First-principles data

crystal, space group, case, method, result
Pt5AgP, "P4/mmm, tetragonal", -, r2SCAN+rVV10, net magnetic moment μ 0.00 Bohr magnetons per atom
CuSbI, "R-3m, rhombohedral", -, HSE06+D3, net magnetic moment μ 0.00 Bohr magnetons per atom
PtInCl7, "C222, orthorhombic", -, r2SCAN+rVV10, ΔH_f -0.99 eV/atom
BeZr6I12, "R-3, rhombohedral", -, HSE06, theoretical direct gap E_g^dir 1.40 eV
TiNiBi, F-43m, -, r2SCAN+rVV10, mean atomic volume 18.4 A^3/atom
"HfO2: polar orthorhombic HfO2 with 1 C and 1 La added, and 1 Hf and 2 O removed, in charge state +1, structure e2f5f2", -, -, PBEsol, energy referenced to the starting point -0.07 eV
Ir2Pt3Ga, "C2/m, monoclinic", -, r2SCAN, mass per unit volume 19.47 g/cm³; energy of cohesion 5.79 eV/atom; density of states at the Fermi level 0.822 per eV per atom
InSn2TaO8, "C2/m, monoclinic", -, r2SCAN, acceptor ionisation energy in the hydrogen-like model 146.04 meV; effective Bohr radius of a hydrogenic acceptor 3.0 angstrom; ionisation energy of a hydrogen-like donor 18.21 meV; hydrogenic donor radius 22.4 angstrom; total (electronic + ionic) dielectric constant ε_0 for screening of a point charge 17.6
W3ReSiAs5(100) slab, "Cm, monoclinic", -, RPBE, energy of hydrogen adsorption with the revised Perdew–Burke–Ernzerhof (RPBE) functional -0.86 eV; energy of sulfur adsorption with the revised Perdew–Burke–Ernzerhof (RPBE) functional -1.54 eV; ΔE_H* − ΔE_S* (RPBE) 0.68 eV
ordered Ba0.25Ca0.75Au, "P4/mmm, tetragonal", -, PBE, mean atomic volume 26.0 A^3/atom
La3CuTiS7, P63, (10-10) surface, r2SCAN, ionization energy 5.71 eV
Sm6PdCd2, P-62m, -, r2SCAN, mean atomic volume 29.1 A^3/atom
KNaMg2H6, Fm-3m, -, r2SCAN, net magnetic moment μ 0.00 Bohr magnetons per atom
BaPdAl, "P4/nmm, tetragonal", -, r2SCAN, energy above the convex hull of competing phases 29 meV/atom; density of states at the Fermi level 0.77 per eV per atom
K(PF6)Kr, "F-43m, cubic", -, r2SCAN, ΔH_f -2.64 eV/atom
"1 µm of GeSi, doped to 1e15 cm⁻³", -, -, PBE phonon scattering with HSE06-matched bands in an energy-diffusion equation, electron drift velocity at breakdown 0.795 10⁷ cm/s